Calculated properties

nitrogen-modified NiSi(010) (initially bare, 14.2 adsorbed N/nm², Pnma indexing with b as the smallest lattice constant), 1.13 nm² slab cell by r²SCAN+rVV10 (remark: a rebuilt layer, which a real surface needn't reach; the starting surface has a lower form) -> mean net Bader charge of added N with 1 Ni and 2 Si neighbors -2.12 e, mean nitrogen–nickel bond length for newly added nitrogen bonded to 1 nickel and 2 silicon 1.985 Å, N–Si bond length averaged over added N with 1 Ni and 2 Si neighbours 1.688 Å
clean gold (111) surface, ordered monolayer of the phosphonic acid C18H39O3P (R-PO(OH)2 → RPO3* + H2, R = octadecyl), 3.92 molecules/nm², 2 per cell by BEEF-vdW on rev-vdW-DF2 geometries (remark: not checked against measurements; without the herringbone reconstruction) -> reaction energy per molecule relative to the uncoated surface and gas-phase molecules (negative = favorable) 0.52 eV, bare-surface work function Φ0 5.39 eV
cubic Y2O3 [Ia-3], F on O's site, net spin 0 μB at charge +1 and 1 μB at charge 0 by DFT-r2SCAN (remark: from an extrapolated curve; such values missed their lab check) -> reorganisation energy λ for q = 0, starting at the q = +1 equilibrium geometry 1.16 eV, electron–phonon coupling strength (Huang–Rhys factor) in charge state 0, from the geometry of charge state +1 31
N/Nb(110) with 6.5 N atoms nm⁻² adsorbed on the originally clean surface, reaction 1/2 N2(g) → N(surface), 0.92 nm² slab cell by r²SCAN+rVV10 (remark: this method missed its lab check; a rebuilt layer, which a real surface needn't reach) -> average ΔE of reaction over the coverage range from zero to the present coverage -2.95 eV, mean reaction energy between 4.3 nm⁻² and this coverage -2.69 eV